zinc blende SiC, manganese replacing silicon (Mn_{Si}), 3C polytype, charge -2, spin 5/2, about Td symmetry, nucleus: C with 3 Si at 1.82 Å and 1 Mn at 2.06 Å, 2.06 Å from the atom with the most spin, mean of 4 alike by HSE06 -> isotropic ¹³C hyperfine coupling a -6.89 MHz, axial ¹³C hyperfine coupling b (A∥ = a + 2b) 1.07 MHz, net spin on the atom (in its Voronoi cell) 0.036 electrons, net s spin on the atom (in its PAW sphere) -0.005 electrons, net p spin on the atom (in its PAW sphere) -0.008 electrons
diamond (C), substitutional tin impurity complexed with a substitutional boron impurity (Sn_{C}–B_{C}), charge 0, spin 1/2, about C3v symmetry, nucleus: C with 1 B at 1.54 Å, 3 C at 1.54 to 1.55 Å and 1 Sn at 2.56 Å, 1.54 Å from the atom with the most spin, mean of 3 alike by PBEsol on HSE06 geometries -> isotropic ¹³C hyperfine coupling a -4.99 MHz, axial ¹³C hyperfine coupling b (A∥ = a + 2b) 4.28 MHz, net spin on the atom (in its Voronoi cell) 0.034 electrons